{"compound": "I41/a CaWO4(001) on Pnna GeAsSe(001)", "method": "r2SCAN+rVV10 with HSE06 band edges", "valence band lineup (CaWO4 measured from GeAsSe) [eV]": -2.27, "conduction band lineup (CaWO4 measured from GeAsSe) [eV]": 1.04}
{"compound": "RuSe2(100)/InP(100) interface", "method": "r2SCAN+rVV10 with HSE06 band edges", "valence band lineup (RuSe2 measured from InP) [eV]": -0.327, "conduction band lineup (RuSe2 measured from InP) [eV]": -0.482}
{"compound": "Y2GeO5(10-1)/monoclinic Ga2O3(100) interface", "method": "r2SCAN+rVV10 with HSE06 band edges", "valence band lineup (Y2GeO5 measured from Ga2O3) [eV]": 0.122, "conduction band lineup (Y2GeO5 measured from Ga2O3) [eV]": 1.82}
{"compound": "cubic CsPbBr3(100)/PtS2(0001) interface", "method": "r2SCAN+rVV10 with HSE06 band edges", "valence band lineup (CsPbBr3 measured from PtS2) [eV]": 1.05, "conduction band lineup (CsPbBr3 measured from PtS2) [eV]": 0.868}
{"compound": "V2MoO8(010)/cubic ZnS(110) interface", "method": "r2SCAN+rVV10 with HSE06 band edges", "valence band lineup (V2MoO8 measured from ZnS) [eV]": -1.13, "conduction band lineup (V2MoO8 measured from ZnS) [eV]": -2.58}
{"compound": "AlTaO4(001)/TiO2(101) (P42/mnm) interface, lattice match 2", "method": "r2SCAN+rVV10 with HSE06 band edges", "valence band lineup (AlTaO4 measured from TiO2) [eV]": -0.745, "conduction band lineup (AlTaO4 measured from TiO2) [eV]": 0.863}
{"compound": "Sc2S3(001)/Sb2Te3(0001) interface", "method": "r2SCAN+rVV10 with HSE06 band edges", "valence band lineup (Sc2S3 measured from Sb2Te3) [eV]": -0.837, "conduction band lineup (Sc2S3 measured from Sb2Te3) [eV]": 0.883}
{"compound": "F-43m ZnS(100) on P63mc ZnO(11-20)", "method": "r2SCAN+rVV10 with HSE06 band edges", "valence band lineup (ZnS measured from ZnO) [eV]": 0.396, "conduction band lineup (ZnS measured from ZnO) [eV]": 1.28, "measured": "the interface of ZnS with ZnO: valence band offset = 1.7 eV (ZnS's edge is the higher, film, 298 K, UPS), conduction band offset = 2.15 eV (ZnS's edge is the higher, film, 298 K, derived from measured valence offset and bandgap difference, UPS plus bandgaps)"}
{"compound": "PbBrF(001)/SrTiO3(100) interface", "method": "r2SCAN+rVV10 with HSE06 band edges", "valence band lineup (PbBrF measured from SrTiO3) [eV]": -0.446, "conduction band lineup (PbBrF measured from SrTiO3) [eV]": -0.520}
{"compound": "ZnAl2O4(110)/Si(110) interface", "method": "r2SCAN+rVV10 with HSE06 band edges", "valence band lineup (ZnAl2O4 measured from Si) [eV]": -3.26, "conduction band lineup (ZnAl2O4 measured from Si) [eV]": 1.67}
{"compound": "F-43m SiC(110) on P42/mnm MgF2(110)", "method": "r2SCAN+rVV10 with HSE06 band edges", "valence band lineup (SiC measured from MgF2) [eV]": 5.64, "conduction band lineup (SiC measured from MgF2) [eV]": -1.77}
{"compound": "hexagonal MoTe2(0001)/Ba2ZrS4(001) interface", "method": "r2SCAN+rVV10 with HSE06 band edges", "valence band lineup (MoTe2 measured from Ba2ZrS4) [eV]": 0.191, "conduction band lineup (MoTe2 measured from Ba2ZrS4) [eV]": 0.0376}